{"compound": "BeZnCd₈S₄Te₆", "space_group": "Pm", "method": "HSE06", "mean nearest-neighbor distance dNN(Be) [Å]": 2.067, "mean nearest-neighbor distance dNN(Zn) [Å]": 2.343}
{"compound": "Li5Tl2", "space_group": "R-3m", "method": "WC", "N(E) within ~0.4 eV of EF [states/eV per atom]": 0.353}
{"compound": "ScPdSn", "space_group": "P6̄2c", "system": "substitutional Cd on the Pd site (10-fold site), 1 out of 12", "method": "r2SCAN", "⟨d⟩ from the doped site to its 10 NNs [Å]": 2.998, "volume change per atom [%]": 1.291}
{"compound": "As₁₄Au₂Te₁₉", "space_group": "P1", "system": "dopants far apart", "method": "optB88-vdW", "remark": "doubtful: it includes the strain energy of another functional's geometry", "defect pairing energy (negative when pairing is favourable) [eV]": -0.280}